Simulation summary

When CuSr2O2Br2 (#139) is calculated with DFT (LDA) (remark: doubtful: it includes the strain energy of another functional's geometry), the heat of formation is -2.40 eV atom⁻¹.

When FeRuCTe (#31) is calculated with DFT (r2SCAN), the DOS within ~0.2 eV of E_F is 0.610 states/eV per atom and the largest local spin magnetic moment μ_spin is 2.315 μB.

When Cd2MgSTe2 (#44) (+3% (100) biaxial strain, out-of-plane dimension fixed) is calculated with DFT (PBE) (remark: without LO-TO splitting), the maximum zone-center phonon frequency (no LO-TO splitting) is 258 cm-1.

When CoPtNi4Cu2 (P3m1) is calculated with DFT (PBE), the DOS within ~0.4 eV of E_F is 1.187 states/eV per atom, the spin polarisation near the Fermi level is -63.22 % and the largest local spin magnetic moment μ_spin is 1.787 μB.

We ran DFT (PBE) on spinel Ga2ZnO4 and found that its heat of formation is -1.77 eV atom⁻¹.

When AlYN2 (#141) is calculated with DFT (PBEsol), the heat of formation is -1.36 eV atom⁻¹.

When Ir3Co (Cmmm) is calculated with DFT (PBEsol), the net spin moment is 0.00 μB per atom.

We ran hybrid DFT (HSE06) on TiSi3C4 (P3m1) (on the lattice of HfSi3C4) and found that its calculated energy gap is 1.69 eV.